First-principles data

According to HSE06//r2SCAN+rVV10, Si(100)-p(2×2) + 13.5 S/nm², adsorbed on the bare buckled-dimer surface (cell area 1.18 nm²) (remark: a rebuilt layer, which a real surface needn't reach; r2SCAN+rVV10 missed its lab check on level shifts) has a vacuum level shift relative to the unmodified surface, referenced to the electrostatic potential deep in the slab of 0.37 eV.
According to DFT (r2SCAN), an O atom (bonded to 1 In and 2 Ga; 3.12 Å from the defect) at interstitial H (charge -1; as H on metal; nearest metals Ga at 1.6 Å, In at 2.1 Å, Ga at 2.8 Å, Ga at 2.8 Å and Ga at 2.8 Å) in amorphous In-Ga oxide (In:Ga = 1:2) (remark: such values missed their lab check; a learned potential made the glass; usually not the lowest form at this charge; the sign means little, as η is near 1) has a ¹⁷O quadrupolar coupling constant C_Q of -3.85 MHz and an asymmetry parameter of the nuclear quadrupole interaction of 0.90.
At the ωB97X-D3(BJ) level, the gas-phase ligand-exchange reaction InF3 + TiCl4 → InClF2 + TiCl3F shows an In-Cl bond length in the first product (bond formed by the reaction) of 2.27 Å, a MBO of the newly formed In–Cl bond in product 1 of 1.09, a net atomic charge of In in the first product by Hirshfeld partitioning of 0.87 e, a length of the newly formed Ti–F bond in the second product of 1.73 Å, a Mayer bond order between the newly bonded Ti and F atoms in the second product of 1.03 and a Hirshfeld charge of the titanium atom in the second product of 0.52 e.
At the r2SCAN-D4//ωB97X-D3(BJ) level, the gas-phase dissociative ionization e⁻ + GeMe3(dmp) → GeMe3⁺ + dmp + 2 e⁻ (dmp: 3-dimethylaminopropyl) (remark: not checked against measurements) shows a thermochemical threshold at 0 K of 9.39 eV.
At the rev-vdW-DF2 on r2SCAN+rVV10 geometries level, one H2 molecule in vitreous Ta3N5 (remark: not checked against measurements; a learned potential made the glass; for the intact gas, which may also react with the glass; may be too low, as a cell with no path isn't counted) shows a median Ea for permeation (highest transition state on the easiest route through the glass vs. the free gas, n = 2 cells) of 1.79 eV and a 2-cell median of the bottleneck energy on the easiest diffusion path through the glass, relative to the most stable site of 1.76 eV.
According to harmonic transition-state theory on rev-vdW-DF2, CH* + NH* formation from CHNH* on the (210) plane of HfSi with a terminating Si layer (unit cell edges b < c < a) (remark: this method missed its lab check on barriers) has a log10 of the forward rate coefficient in s⁻¹ at 200 °C of 3.5, a log10 of the forward rate coefficient in s⁻¹ at 300 °C of 5.3, a log10 of the forward rate coefficient in s⁻¹ at 400 °C of 6.5 and a log₁₀(k_−1/s⁻¹), reverse step, per site with θ = 1 for each reacting adsorbate, T = 300 °C of -4.6.
According to optB88-vdW//rev-vdW-DF2, the reaction Ni(iPr-amd)2(g) + 2 SiH2I2(g) → NiSi2(s) + 2 CH3CH(CH3)NCHCH3(g) + 2 C2H2(g) + 2 HCN(g) + 3 H2(g) + 4 HI(g) (iPr-amd: N,N'-diisopropylacetamidinate) (remark: this method missed its lab check, putting depositions too far uphill) has a ZPE-uncorrected reaction energy (electronic energies only) of 10.94 eV, a Gibbs reaction energy at 200 °C, all gases at 1 bar each of 2.59 eV, a Gibbs reaction energy at 300 °C, all gases at 1 bar each of 1.13 eV and a Gibbs reaction energy at 400 °C, all gases at 1 bar each of -0.33 eV.
According to r2SCAN+rVV10 with HSE06 band edges, Mn replacing Ge in cristobalite-like GeSe2 (space group I-42d, No. 122) (under the most favourable growth conditions for the dopant, Δμ_Mn = -1.79 eV and Δμ_Ge = -0.51 eV relative to the elemental phases) (remark: the defect may not keep this charge in a larger cell; not checked against measurements) has a formation energy in the +2 charge state with the Fermi level at the valence band maximum of 1.64 eV.
At the r2SCAN on HSE06 geometries level, an interstitial Cu atom paired with Ca replacing Hf in m-HfO2 (defect charge 0, electron spin 1/2, point symmetry ~C1) shows a net spin magnetization summed over all Ca sites of 0.00 electrons, a net spin magnetization summed over all Cu sites of 0.58 electrons, a net spin magnetization summed over all Hf sites of 0.00 electrons and a net spin magnetization summed over all O sites of 0.42 electrons.
At the harmonic transition-state theory on r2SCAN+rVV10//rev-vdW-DF2 level, the reaction TiCl4* + H* → TiCl3* + HCl* on Si/Ti-terminated Ti5Si3(0001) (remark: the same calculation in rev-vdW-DF2 missed its lab check on barriers; run without spin, with rev-vdW-DF2's change with spin added; the program warned about an electronic state; a much lower path may exist; the path's real top is probably higher; only an estimate, as no saddle converged) shows a common logarithm of the rate constant of the forward reaction in s⁻¹ per site, at 200 °C and unit coverages of -15.1, a common logarithm of the rate constant of the forward reaction in s⁻¹ per site, at 300 °C and unit coverages of -10.0, a common logarithm of the rate constant of the forward reaction in s⁻¹ per site, at 400 °C and unit coverages of -6.4 and a log₁₀(k_−1/s⁻¹), reverse step, per site with θ = 1 for each reacting adsorbate, T = 300 °C of 1.9.
According to RPBE on r2SCAN geometries, one impact of a neutral 5 eV Cl atom on bare TiN(100) (incident along the normal, on a line that passes 1.08 Å from N at the top and 1.12 Å from Ti 0.2 Å below the top, slab at 0 K, at the moment of the greatest force on the projectile) (remark: not checked against measurements; one trajectory, not a mean) has a relative potential energy (reference: substrate at rest, projectile far from the surface) of 3.43 eV.
According to r2SCAN with semicore states, an O atom (bonded to 3 Ga at 1.82 to 2.02 Å) in amorphous oxide with a metal composition of In:Ga:Zn = 2:3:1 (undefected host, quenched structure no. 4) (remark: such values missed their lab check; a learned potential made the glass) has a ¹⁷O quadrupolar coupling constant C_Q of 3.87 MHz.